Simulation summary

Task: estimate the r²SCAN+SOC result for substitutional Ga on the Ge site (GaGe) (site 1 of 2) in La₈Ge₅Bi in I4̄, tetragonal (site fraction 1/10).
Answer: energy of substitution 0.97 eV